Computed values

Si–N bond cleavage in Si(OSiH<sub>3</sub>)<sub>2</sub>(NH<sub>2</sub>)-NHSiH<sub>3</sub> (silicon oxynitride cluster model) by H2O in aqueous solution, associative mechanism in pure water, 3 extra explicit H2O, alternative to the lowest-energy path found by PBE0-D3(BJ)/SMD//B3LYP-D4 (remark: this method missed its lab check; ωB97M-V's Si-N barriers are far below those from measured etch rates) => overall free-energy barrier ΔG‡ (25 °C, largest climb from the reactants or any earlier minimum) 77.7 kJ/mol
the aqueous cleavage of the Si-N bond of Si(OH)3-N(SiH3)2 (a cluster model of silicon nitride) by H2F3⁻, 3 further explicit waters, etchant at 1 mol/L, associative path by ωB97M-V/SMD//B3LYP-D4 (remark: this method missed its lab check; ωB97M-V's Si-N barriers are far below those from measured etch rates) => overall free-energy barrier ΔG‡ (25 °C, largest climb from the reactants or any earlier minimum) 50.2 kJ/mol, lg(k/s⁻¹) per bond from Eyring theory at 25 °C and c(etchant) = 1 mol/L 4.0, base-10 logarithm of the second-order rate constant per bond in L/(mol·s) from the Eyring equation at 25 °C and infinite dilution 4.0
aqueous oxidation of the Si-Si bond of Si(OH)3-SiH3 (a cluster model of silicon) by H2O2 with H3O⁺, 3 extra waters included explicitly, relative to the preassociated etchant at 1 M, multistep oxidation path by PBE0-D3(BJ)/SMD//B3LYP-D4 (remark: this method missed its lab check) => overall free-energy barrier ΔG‡ (25 °C, largest climb from the reactants or any earlier minimum) 77.7 kJ/mol, log10 of the pseudo-first-order Eyring rate constant per bond in s⁻¹ at 25 °C and 1 mol/L preassociated etchant -0.8
aqueous cleavage of the Si-O bond of Si(CH3)-O at a corner of the cage Si4O6, whose other corners bear H (a cluster model of a low-k organosilicate) by HF with H3O⁺, 1 mol dm⁻³ preassociated etchant, 3 further water molecules treated explicitly, direct adduct-free route, not the lowest-lying one located by ωB97M-V/SMD//B3LYP-D4 (remark: this method missed its lab check) => overall free-energy barrier ΔG‡ (25 °C, largest climb from the reactants or any earlier minimum) 78.2 kJ/mol
Ge-O bond-breaking step in wet etching of GeO<sub>2</sub> (modeled by the Ge(OGeH<sub>3</sub>)(OH)<sub>2</sub>-OGeH<sub>3</sub> cluster) by liquid water, 3 additional explicit water molecules, pure water, associative mechanism by PBE0-D3(BJ)/SMD//B3LYP-D4 (remark: this method missed its lab check) => overall free-energy barrier ΔG‡ (25 °C, largest climb from the reactants or any earlier minimum) 61.0 kJ/mol, per-bond log10 TST rate (rate in s⁻¹) in water alone at T = 25 °C 2.1
cleavage of the Si–N bond in the silicon nitride model cluster Si(NH<sub>2</sub>)<sub>2</sub>(OH)-NHSiH<sub>3</sub> by aqueous HF<sub>2</sub>⁻ in the presence of NH<sub>4</sub>⁺, 3 additional explicit water molecules, 1 M preassociated etchant, associative pathway by LC-ωPBE-D3(BJ)/SMD//B3LYP-D4 (remark: this method missed its lab check; probably overstates the barrier, as another protonated group would leave first; ωB97M-V's Si-N barriers are far below those from measured etch rates) => overall free-energy barrier ΔG‡ (25 °C, largest climb from the reactants or any earlier minimum) 43.9 kJ/mol, log10 of the pseudo-first-order Eyring rate constant per bond in s⁻¹ at 25 °C and 1 mol/L preassociated etchant 5.1
aqueous cleavage of the Si-Si bond of SiH3-SiH3 (a cluster model of silicon) by HF2⁻ with NH4⁺, 3 additional explicit water molecules, 1 M preassociated etchant, associative pathway by r2SCAN-D4/SMD//B3LYP-D4 (remark: this method missed its lab check) => overall free-energy barrier ΔG‡ (25 °C, largest climb from the reactants or any earlier minimum) 104.6 kJ/mol, log10 of the pseudo-first-order Eyring rate constant per bond in s⁻¹ at 25 °C and 1 mol/L preassociated etchant -5.5
splitting of the Si–Si bond of the Si model cluster Si(OH)<sub>3</sub>-SiH<sub>3</sub> by HF acting with HCl under aqueous conditions, 3 additional explicit water molecules, 1 M preassociated etchant, associative pathway by r2SCAN-D4/SMD//B3LYP-D4 (remark: this method missed its lab check) => overall free-energy barrier ΔG‡ (25 °C, largest climb from the reactants or any earlier minimum) 92.6 kJ/mol, log10 of the pseudo-first-order Eyring rate constant per bond in s⁻¹ at 25 °C and 1 mol/L preassociated etchant -3.4
aqueous cleavage of the Ge-Si bond of Ge(OSiH3)2(SiH3)-SiH3 (a cluster model of SiGe under its native oxide) by HF, 1 M etchant, 3 more waters treated explicitly, associative channel by LC-ωPBE-D3(BJ)/SMD//B3LYP-D4 (remark: this method missed its lab check; ωB97M-V's barriers for Ge and SiGe are far above those from measured etch rates) => overall free-energy barrier ΔG‡ (25 °C, largest climb from the reactants or any earlier minimum) 163.3 kJ/mol, lg(k/s⁻¹) per bond from Eyring theory at 25 °C and c(etchant) = 1 mol/L -15.8
the aqueous cleavage of the Si-O bond of Si(OH)-O at a corner of the cage Si4O6, whose other corners bear H (a cluster model of SiO2) by water, 3 further explicit waters, in pure water, associative path by r2SCAN-D4/SMD//B3LYP-D4 (remark: this method missed its lab check) => overall free-energy barrier ΔG‡ (25 °C, largest climb from the reactants or any earlier minimum) 50.2 kJ/mol, per-bond log10 TST rate (rate in s⁻¹) in water alone at T = 25 °C 4.0
aqueous cleavage of the Si-O bond of Si(CH=CH2)(OH)2-OSiH3 (a cluster model of a low-k film or a silane's monolayer) by H3PO4, 3 extra explicit H2O, [etchant] = 1 M, associative alternative to the lowest pathway found by PBE0-D3(BJ)/SMD//B3LYP-D4 (remark: this method missed its lab check) => overall free-energy barrier ΔG‡ (25 °C, largest climb from the reactants or any earlier minimum) 83.8 kJ/mol
the aqueous cleavage of the Si-O bond of Si(OSiH3)(OH)2-OSiH3 (a cluster model of SiO2) by acid hydrolysis with H3O⁺, 3 further explicit waters, etchant at 1 mol/L, an alternative to the lowest path found, associative path by PBE0-D3(BJ)/SMD//B3LYP-D4 (remark: this method missed its lab check; probably too high, as the hydronium must stay beside the bond) => overall free-energy barrier ΔG‡ (25 °C, largest climb from the reactants or any earlier minimum) 88.7 kJ/mol